crystal	system	method	remark	result
reaction Co(tmeda)Cl2* → CoCl2* + tmeda* on Co(0001)	tmeda: tetramethylethylenediamine	harmonic transition-state theory on RPBE//rev-vdW-DF2	a lower path, on which other bonds change too, may exist; the barrier may be far too high, as the path may not begin at the reactant's lowest pose; it probably has a faster way to split; only an estimate, as no saddle converged	log10 of the backward rate constant in site⁻¹ s⁻¹ at 300 °C and unit coverages -1.1; base-10 logarithm of the reactive sticking coefficient at 300 °C -20.3
amorphous NbN with one Nb atom replaced by Ir	sample mean, one value per site	DFT (r2SCAN)	not checked against measurements; a learned potential made the glass; some hops differ from the host atom's; some hops don't start from their lowest state; sites were chosen for an easy hop of the host's atom	binding energy to a neighboring Nb vacancy (positive = attractive) -0.26 eV
Ir(111) slab with a p(2×2) array of O adatoms in threefold fcc positions (¼ monolayer)	C atom (in CH3Al; bonded to 3 H and Al) of reacted AlHMe2 (split into CH3Al (on Ir and O), H (on Ir) and CH3 (on O)), at a coverage of 0.98/nm²	RPBE ΔSCF on r²SCAN+rVV10 geometries	its lab check passed, but had no case like this; other products may be lower	EB(C 1s) (EF = 0, calibrated to one experimental line) 283.17 eV
diamond cubic Si	Se–H defect pair (Se(Si)–H(i)), 0 charge state, C_3v configuration	HSE06 at r²SCAN's lattice	-	d(H–Si) at the defect (64-atom host supercell, 1 k-point) 1.525 Å